r2SCAN gives an O atom (bonded to 2 In, 1 Ga and 1 Zn at 1.87 to 2.38 Å) in a-InGaZnO (In:Ga:Zn = 2:1:2) (defect-free quenched configuration #5) (remark: such values missed their lab check; a learned potential made the glass) a nuclear quadrupole coupling constant C_Q of ¹⁷O of 3.57 MHz and an electric-field-gradient (EFG) asymmetry η of 0.48. r2SCAN on HSE06 geometries predicts that a Zr–C defect pair (ZrAl–CAl) in alpha-Al₂O₃ (R-3c) (charge +1, spin 1/2, about C3 symmetry, nucleus: Zr with 6 O at 2.00 to 2.10 Å, part of the defect, 3.07 Å from the atom with the most spin) (remark: this charge is never the stable one; the isotropic part is numerically unsure by about 3 MHz; the isotropic part lacks core polarization; in a test radical the isotropic part was over 25% off the all-electron value) has an a_iso(⁹¹Zr) of 5.65 MHz. PBEsol with a finer k-mesh on r2SCAN+rVV10 geometries gives a shorted MIM capacitor with a wurtzite AlN(0001) dielectric and Pt(111) electrodes (8 cation planes thick, fcc Pt strained to fit the film, abrupt single-domain model, with 1/3 N removed for each outermost cation at its top interface, at the top electrode) (remark: the same calculation in r2SCAN+rVV10 missed its lab check; an electrode reconstructed; includes any change in the interface's bonding) a change in electron Schottky barrier height on polarization reversal (P away from minus toward the electrode) of 1.32 eV. r2SCAN on r2SCAN+rVV10 geometries gives one H2 molecule in non-crystalline Ta₃N₅ (remark: not checked against measurements; a learned potential made the glass; for the intact gas, which may also react with the glass) a solution energy E_sol at the lowest-energy site (gas-phase reference, negative = bound, median over 5 simulation cells) of 0.34 eV. RPBE+D4 predicts that O diffusion along the coincidence interface of Mo(110) with two sheets of graphene (matched at 16:22 surface cells, rotated by 6.2°, graphene strained by -0.1% and -2.6%) (remark: the same calculation in r2SCAN missed its lab check; an idealized interface; its electronic state is unsure; its dispersion energy is unsure) has an activation enthalpy of diffusion in the [-111] direction, including any defect formation enthalpy of 1.43 eV and an activation enthalpy of diffusion in the [1-12] direction, including any defect formation enthalpy of 1.43 eV. LDA on PBEsol geometries predicts that a random distribution of Ar on the Rh sublattice of Rh (Fm-3m) (2.9 defects per 100 lattice sites) has a g(EF), electronic density of states per atom at the Fermi level of 1.3 states/(eV atom). LAK with a full core hole on r2SCAN geometries predicts that an O atom (neighbours Ga at 1.84 Å (which has 4 O), Zn at 1.90 Å (4 O), Zn at 1.98 Å (4 O)) in amorphous Ga-Zn oxide (Ga:Zn = 1:5) (defect-free, quenched sample 2, 1 eV broadening, energy scale calibrated to ZnO's measured peak) (remark: such values missed their lab check; a learned potential made the glass) has an O K-edge onset energy (σ = 0.25 Mb) of 532.02 eV, a normalized first moment of the O K-edge XAS spectrum over 528–548 eV of 538.29 eV, an O K-edge XAS peak position (1st of 3 peaks) of 533.7 eV, an O K-edge absorption peak energy (2nd of 3 peaks) of 537.0 eV and an O K-edge XANES peak position (peak 3 of 3) of 539.5 eV. r2SCAN ΔSCF predicts that a Ga atom (neighbours O at 1.86, 1.90 and 1.91 Å; H at 1.54 Å; nearest metal Zn at 3.09 Å; 1.54 Å from the defect) at interstitial H (charge -1; as H on metal; nearest metals Ga at 1.5 Å, Ga at 2.7 Å, Ga at 2.8 Å, Ga at 3.2 Å and Zn at 3.4 Å) in amorphous Ga-Zn oxide (Ga:Zn = 5:1) (remark: not checked against measurements; a learned potential made the glass; usually not the lowest form at this charge; without the cell's charged background, about 0.2 eV higher per unit of positive charge) has a Ga 2p core-level shift (CLS) from the mean Ga binding energy in the pristine film of 0.15 eV. r2SCAN+rVV10 predicts that RuO4 adsorbed on hydroxylated monoclinic HfO2(001), with 7.6 bridging OH per nm² (coverage 0.95 per nm², intact) has a shortest bond from adsorbate O to surface Hf of 2.38 Å, a shortest O-H···O hydrogen bond length, from surface H to acceptor O of 1.85 Å and a largest change in d(Ru–O) from the free to the adsorbed molecule of 0.041 Å. PBEsol on HSE06 geometries gives Ta on Hf's site next to interstitial H in HfZrO4 (Pc) (polar orthorhombic phase, Hf and Zr in alternate (001) planes, charge +1, spin 1/2, about C1 symmetry, nucleus: Zr with 7 O at 2.04 to 2.25 Å, 3.46 Å from the atom with the most spin) (remark: hardly checked against measurements for such a metal; this charge is never the stable one; the isotropic part lacks core polarization) a Zr-91 spin-dipolar hyperfine constant A_dip (A∥ = A_iso + 2A_dip) of -0.62 MHz. r2SCAN gives Ir at the Ta position (IrTa) in TaSi₂ (P6₂22) (chemical potentials bounded by the elemental phases or spontaneous vacancy formation, competing compounds not considered) (remark: not checked against measurements) a dissolution energy of Ir from bulk Ir (Ta-rich) of 1.39 eV and a dissolution energy of Ir from bulk Ir (Si-rich) of 0.01 eV. LAK on r2SCAN geometries predicts that an O atom (bonded to 1 In and 3 Zn; 3.65 Å from the defect) at interstitial H (charge -1; as a hydroxyl; nearest metals Zn at 2.5 Å, Zn at 2.5 Å, In at 2.7 Å, In at 2.9 Å and Zn at 3.0 Å) in amorphous InZnO_x (In/Zn = 1/2) (remark: such values missed their lab check; a learned potential made the glass; it may ionize in a larger cell; metals trap two of the electrons, and in HSE06 such forms are almost never as stable as charge +1; includes a lasting rearrangement of the glass; the sign means little, as η is near 1) has a nuclear quadrupole coupling constant C_Q of ¹⁷O of 1.50 MHz.